First-principles data

Within r2SCAN ΔSCF on r2SCAN+rVV10 geometries, a Cl atom (in Cl5Si2; bonded to Si; one of 5 alike) of reacted Si2Cl6 (split into Cl5Si2 (on O) and Cl (on Si)) on dried amorphous SiO2, with strained, exposed Si and 1.4 free OH per nm² (coverage 0.69 per nm²) (remark: its lab check passed, but had no case like this; one small patch, and a learned potential made the glass; the surface is metastable, as it has a lower form; other products may be lower) is found to have a binding energy E$_{b}$ of the chlorine 2p3/2 level with respect to the vacuum level of the surface without adsorbates (calibrated to one measured line) of 205.88 eV. Within r2SCAN ΔSCF on r2SCAN+rVV10 geometries, a Cl atom (bonded to Ga of the surface) of reacted Si2Cl6 (split into Cl5Si2 (on O) and Cl (on Ga)) on InGaZnO$_{4}$ (amorphous, 6.9 surface OH per nm²) (areal coverage of 0.86 per square nanometer) (remark: its lab check passed, but had no case like this; one small patch, and a learned potential made the glass; the surface is metastable, as it has a lower form; other products may be lower) is found to have a binding energy E$_{b}$ of the chlorine 2p3/2 level with respect to the vacuum level of the surface without adsorbates (calibrated to one measured line) of 203.52 eV. Within r2SCAN ΔSCF on r2SCAN+rVV10 geometries, a Cl atom (bonded to Cl, and to N of the surface) of intact adsorbed Cl2 on amorphous Si$_{3}$N$_{4}$ (NH$_{2}$: 4.3 nm⁻², NH: 4.3 nm⁻²) (areal coverage of 0.86 per square nanometer) (remark: its lab check passed, but had no case like this; one small patch, and a learned potential made the glass; the surface is metastable, as it has a lower form; less sure, as electrons probably drifted into a level that the hole pulls down) is found to have a binding energy E$_{b}$ of the chlorine 2p3/2 level with respect to the vacuum level of the surface without adsorbates (calibrated to one measured line) of 203.67 eV. Within r2SCAN ΔSCF on r2SCAN+rVV10 geometries, a Cl atom (bonded to Hf; accepting an H bond from O; one of 4 alike) of intact adsorbed HfCl4 on TiN(111), with a full layer of O in the places of the next N, and H on one O in three (coverage 1.08 per nm²) (remark: its lab check passed, but had no case like this; an idealized termination) is found to have a Cl 2p3/2 BE (vs. E$_{F}$, one-point calibration to experiment) of 198.70 eV.